Computed values

- Ca4Cu3Al (space group Pmm2), neutral Ca vacancy (next to 7 Cu), 32-atom cell: r2SCAN meta-GGA average nearest-neighbor outward relaxation at the defect site 0.078 Å, maximum displacement of a host atom from its unrelaxed position 0.251 Å
- Ca2BiF (space group P21/c): HISS average electron effective mass 0.15 mₑ